Calculated properties

According to RPBE//rev-vdW-DF2, OOH adsorbed on Ru(0001) already carrying 5.9 CH3 adsorbates per square nanometre (surface cell area 1.02 nm²) (remark: the same calculation in rev-vdW-DF2 missed its lab check on clean surfaces; an adsorbed state may be short-lived) has a reaction energy of formation from gaseous H2O and gaseous H2 of 3.71 eV. According to r2SCAN, La,Cl-codoped polar orthorhombic Hf0.5Zr0.5O2 (Pca2₁) with La on 6.25% of cation sites and Cl on 3.12% of anion sites (fully relaxed Hf15Zr15La2O62Cl2 supercell, one special quasi-random structure) has an ε_r^S (static, mean) of 24.9, an ε_11^S (static, a = long axis) of 22.1, an ε_22^S (static) of 25.8 and a static dielectric constant along the polar c axis at fixed strain of 26.7. At the rev-vdW-DF2//r²SCAN+rVV10 level, the removal of one surface atom as Rh(g) on Rh(111) surface carrying 5.4 adsorbed iodine atoms per nm², with no termination before adsorption (0.75 nm² surface cell) (remark: not checked against measurements; an upper bound; r2SCAN+rVV10's magnetism here may be an artefact) shows a lowest removal energy found among the sites, with any ligands supplied by the surface of 7.09 eV. At the LDA level, polar Pca2₁ ZrO2 containing Pr on 6.25% of cation sites together with compensating O-site vacancies on 1.56% of O sites (zero stress, single Zr30Pr2O63 SQS, homogeneous polarization switching via Pbcm, O ions crossing the cation planes) (remark: the same calculation in r2SCAN+rVV10 missed its lab check; real films switch at far lower fields) shows a homogeneous-switching coercive field from the path's steepest slope, forward of 15.3 MV/cm and a homogeneous-switching coercive field from the path's steepest slope, backward of 14.5 MV/cm. According to r2SCAN, an O atom (bonded to 1 Ga and 2 Zn; 2.70 Å from the defect) at interstitial H (charge +1; as a hydroxyl; nearest metals Ga at 2.6 Å, In at 2.7 Å, In at 2.7 Å, Ga at 3.0 Å and Zn at 3.4 Å) in InGaZnO4 (amorphous) (remark: not checked against measurements; a learned potential made the glass; includes a lasting rearrangement of the glass; without the cell's charged background, about 0.2 eV higher per unit of positive charge; with the core hole its sign may differ) has an O 1s binding energy shift without final-state effects, relative to the O average in the defect-free film of -0.56 eV and an initial-state oxygen 1s core-electron binding energy minus that of the same atom without the defect of -0.10 eV. According to rev-vdW-DF2, Hf(NH3)Br2* on Hf/N-terminated HfN(100) (remark: this method missed its lab check) has an E_form using solid Hf and HBr, NH3 and H2 gases as references of -5.28 eV. According to CCSD(T)//ωB97X-D3(BJ), the gas-phase dissociation ScCl2(NMe2) → ScCl(NMe2) + Cl (remark: not checked against measurements) has a bond cleavage energy at 0 K of 5.44 eV. At the rev-vdW-DF2 level, substitutional Zr on the Ni site 0.7 Å below the Ni-terminated δ-Ni2Si(100) surface (shortest axis b, longest axis c) (remark: this method missed its lab check on pure metals; reference state: a whole plane shifted sideways, so it may depend on the slab's size) shows a solute segregation energy (zero at the corresponding site 3.8 Å deep, negative where this site is more stable) of -0.58 eV. According to rev-vdW-DF2, the reaction 5 Ti(CH3)2Cp2(g) + 13 Si2H6(g) → Ti5Si3(s) + 10 cyclo[CH(SiH3)CHCHCHCH](g) + 5 C2H4(g) + 3 H2(g) + 13 SiH4(g) (remark: this method missed its lab check, putting depositions too far uphill) has a ΔE_el for the reaction of 6.18 eV, a reaction free energy at 200 °C with each gas at 1 bar of -3.12 eV, a reaction free energy at 300 °C with each gas at 1 bar of -4.79 eV and a reaction free energy at 400 °C with each gas at 1 bar of -6.42 eV. According to HISS + transition-state theory with a kT/h prefactor, an unsaturated bond on a Si atom bonded to three other Si atoms, close to the interface of HfO2 on Si(001) (0.7 Å into the Si from interface 2, the lower (001) face of Si against HfO2, total charge 0, reaction: Si-H → bare Si + H on a nearby anion) (remark: one path at one site in one model; the atom ends bonded to another, not bare; the same calculation in HSE06 missed its lab check) has a decadic logarithm of the ZPVE-corrected rate constant of the reverse reaction in s⁻¹ at 125 °C of 1.1 and a decadic logarithm of the ZPVE-corrected rate constant of the reverse reaction in s⁻¹ at 400 °C of 6.2. According to HSE06 on r²SCAN geometries, an O atom (bonded to 2 Ga; to 3 Ga without the defect; 3.97 Å from the defect) at interstitial H (charge -1; as a hydroxyl; nearest metals Ga at 2.4 Å, Ga at 2.6 Å, Ga at 2.6 Å, Ga at 2.7 Å and Ga at 2.8 Å) in Ga2O3 (amorphous) (remark: such values missed their lab check; a learned potential made the glass; metals trap two of the electrons; includes a lasting rearrangement of the glass) has a nuclear quadrupole coupling constant C_Q of ¹⁷O of -4.77 MHz. At the LAK on r²SCAN geometries level, an H atom (of a hydroxyl; nearest O at 0.967 and 2.52 Å; its O has Zn at 1.93 Å (which has 6 O), Zn at 2.02 Å (5 O)) at interstitial H (charge -1; as a hydroxyl; nearest metals Zn at 2.3 Å, Zn at 2.4 Å, Zn at 2.6 Å, Ga at 2.8 Å and Ga at 3.5 Å) in amorphous oxide with a metal composition of In:Ga:Zn = 1:2:1 (remark: such values missed their lab check, which had only other elements; a learned potential made the glass; metals trap two of the electrons, and in HSE06 such forms are almost never as stable as charge +1; includes a lasting rearrangement of the glass) shows a ²H NMR quadrupolar coupling parameter C_Q of 0.301 MHz and an asymmetry parameter η of the electric field gradient tensor of 0.06. According to r²SCAN on r²SCAN+rVV10 geometries, a C atom (bonded to 3 H and C; one of 4 alike) of intact adsorbed Hf(NEtMe)4 on hydroxyl-covered m-HfO2(-111) with terminal OH at 2.3/nm², bridging OH at 2.3/nm² and H2O at 2.3/nm² (at a coverage of 0.76/nm²) (remark: at best metastable, as a reacted form is lower; a bond of the surface opens) has a C Bader charge (ground state) of 0.01 e, a C Bader charge (core-hole state, incl. hole charge) of -1.09 e, a screening electrons gained by the adsorbate with the core hole (Bader count, which overstates charge transfer) of 0.10 and a peak-to-peak variation of the initial-state carbon 1s shift among like atoms of 0.11 eV. At the HSE06-D3(BJ)//r²SCAN+rVV10 level, the etch step (*Si)(*SiH)2Si• + CH2F2(g) → (*Si)(*SiH)2SiF + CH2F(g) (the dangling bond taking F from CH2F2) on H-terminated Si(110) (one H per surface Si atom) (1.25 nm² surface cell) (remark: this method missed its lab check on barriers; semilocal DFT tends to lower or remove radicals' barriers) shows an E_a (from the adsorbed state) of 1.18 eV, an E_TS (relative to separated reactants) of 1.05 eV, an energy barrier for the back reaction from the adsorbed product complex of 1.63 eV and an overall reaction barrier, taken as the greatest climb from any state to a later one on the energy profile including desorption of 1.18 eV. According to r2SCAN, an O atom (bonded to 2 In and 1 Ga; 2.83 Å from the defect) at an O vacancy holding one H (charge -1; as H on metal; the missing O was bonded to 2 In and 2 Zn; nearest metals In at 1.4 Å, In at 2.3 Å, Zn at 2.4 Å, Zn at 3.1 Å and Zn at 3.1 Å) in amorphous oxide with a metal composition of In:Ga:Zn = 2:1:3 (remark: such values missed their lab check; a learned potential made the glass; it may ionize in a larger cell; metals trap two of the electrons, and in HSE06 such forms are almost never as stable as charge +1) has a nuclear quadrupole coupling constant C_Q of ¹⁷O of 4.46 MHz and an asymmetry parameter η of the electric field gradient tensor of 0.24. At the HSE06 level, a pair made of substitutional Ga on the Sn site and substitutional Sb on the Sn site in rutile tin dioxide in No. 136 (lowest-energy configuration for each charge state) (remark: not checked against measurements) shows an algebraically smallest eigenvalue of P_ij, the elastic dipole tensor, in the 0 charge state (positive if the crystal expands) of -12.8 eV, an intermediate principal elastic dipole component, charge 0 (sign convention: positive = expansive) of -10.5 eV and a highest principal component of the elastic dipole tensor, P_max (charge state 0, positive for expansion of the host) of -6.9 eV. According to HSE06-D3(BJ)//r²SCAN+rVV10 with a ωB97M-V cluster correction, the etch step (*Si)Si(OH)3 + H2O(g) → *SiH + Si(OH)4(g) (H2O breaking the last Si-Si back bond; once the site has reacted with 2 H2O) on Si0.5Ge0.5(100)-(2×1):H (one H per dimer atom) (Si center with initial d(Si–O) = 1.63, 1.64, 1.64 Å and d(Si–Si) = 2.35 Å, breaking the 2.35 Å bond, cell area 1.22 nm²) (remark: r2SCAN+rVV10 missed its lab check on barriers; one random arrangement of the alloy) has an E_a (from the adsorbed state) of 1.29 eV and an E_TS (relative to separated reactants) of 0.89 eV. At the PBEsol level, wurtzite ZnO co-doped with Na (4.17% of cation sites) and Y (4.17% of cation sites) (unstressed, one Zn44Na2Y2O48 SQS, uniform polarity inversion across the flat-layer hexagonal state) (remark: the same calculation in r2SCAN+rVV10 missed its lab check; real films switch at far lower fields) shows a homogeneous-switching coercive field from the path's steepest slope, forward of 15.6 MV/cm and a homogeneous-switching coercive field from the path's steepest slope, backward of 15.4 MV/cm. At the rev-vdW-DF2 level, Si3H8 adsorbed on the mixed cobalt/silicon-terminated (100) face of CoSi already covered with 8.5 chlorine atoms per square nanometer (surface cell area 1.17 nm²) (remark: this method missed its lab check on clean surfaces; the surface itself rearranges; it may split as it lands) shows a surface binding energy of the adsorbate, E_b (negative if bound) of -0.40 eV. At the HSE06 level, substitutional vanadium on the Al site in sapphire (alumina) (charge -1, spin 3/2, about C3 symmetry, nucleus: V with 6 O at 2.03 to 2.08 Å, part of the defect and with the most spin) (remark: transition-metal guests' couplings missed their lab check; the orbital term is left out, and may be large) shows an isotropic hyperfine constant a_iso of vanadium-51 of -131 MHz and a ⁵¹V anisotropic hyperfine coupling constant b (A_∥ = A_iso + 2b) of 1.05 MHz. According to PBEsol on rescaled r²SCAN geometries, diffusion of interstitial I in platinum in No. 225 (path involves Pt kick-out, forming I_Pt) (remark: not checked against measurements; run without spin, though r2SCAN would give the crystal moments; the small cell strains the interstitial, raising its energy; the small cell strains the saddle, raising its energy) has an E_m (3D diffusion, without ZPE) of 0.62 eV and a ZPE-corrected 3D migration barrier (ZPE from r2SCAN) of 0.61 eV. According to PBE0-D3(BJ)/SMD//B3LYP-D4 with no outer waters, the aqueous conversion of [Fe(NO3)2(H2O)3] (pentagonal bipyramidal, quintet, ligand bound by 4 O) to [Fe(NO3)2(H2O)4] (octahedral, quintet, ligand bound by 2 O) (balanced by liquid water; ligand, in any protonation state: nitrate) (remark: not checked against measurements) has a standard-state Gibbs free energy change (25 °C) of 11.1 kJ/mol. At the PBEsol + Landauer transport level, Mn solute at the bcc Mo Σ7 (321)[-111] STGB (on Mo sites, solute coverage 5.38 atoms/nm²) (remark: the same calculation in r2SCAN missed its lab check on pure metals' clean boundaries; the solute changed the boundary's structure; the functionals differ widely on the added resistance; what a magnetic solute adds depends strongly on the functional; the functionals differ on the solute's moment; may not be converged) shows an AR_↑ of 1.78 fΩ m² and a spin-down resistance-area product of 1.51 fΩ m². According to HSE06, a pair made of substitutional La on the Hf site and substitutional Ta on the Hf site in ordered Hf0.5Zr0.5O2 in No. 7 (polar orthorhombic phase, Hf and Zr in alternate (001) planes, charge +1, spin 1/2, about C1 symmetry, nucleus: O with 2 Hf at 2.03 to 2.15 Å and 1 Zr at 2.16 Å, 4.55 Å from the atom with the most spin) (remark: a lower, rearranged state exists) has a ¹⁷O principal hyperfine coupling constant (smallest in magnitude) of 0.31 MHz, an intermediate-magnitude principal value of the ¹⁷O hyperfine tensor of 0.40 MHz, an oxygen-17 hyperfine interaction tensor eigenvalue farthest from zero of -11.4 MHz and a core contribution to the ¹⁷O Fermi contact term of 3.23 MHz.